{"formula": "KGaSe₂", "sg": "I4/mcm", "xc": "r2SCAN+rVV10", "volume per atom [Å³ per atom]": 25.6}
{"formula": "Hg₂Te₃O₈", "sg": "C2/c", "xc": "hybrid DFT (HSE06)", "volume per atom [Å³ per atom]": 18.6}
{"formula": "InBr", "sg": "Cmcm", "xc": "r2SCAN, without spin-orbit coupling", "m_e* [m₀]": 0.23}
{"formula": "Cs₂NaTaO₄", "sg": "P2₁/m", "xc": "DFT (r2SCAN)", "calculated density [g cm⁻³]": 5.30, "energy relative to the most stable decomposition products [meV per atom]": 6, "cohesion energy [eV/atom]": 5.18}
{"formula": "RbCdSb", "sg": "P-6m2", "xc": "r2SCAN+rVV10", "magnetic moment [μ_B/atom]": 0.00}
{"formula": "H-phase Ti₂CS", "xc": "r2SCAN+rVV10", "computed energy band gap [eV]": 0.00, "experiment": "band gap 0 eV (MAX phase, a metal, no gap)"}
{"formula": "CaSiAsBr₃", "sg": "P3m1", "case": "temperature: 300, carriers: holes, doping: 19", "xc": "strained cells' stresses (r2SCAN+D3)", "input longitudinal modulus for the AMSET calculation [GPa]": 38}
{"formula": "HgIn₂O₄", "sg": "Fd-3m", "xc": "DFT (r2SCAN)", "magnetic moment [μ_B/atom]": 0.00}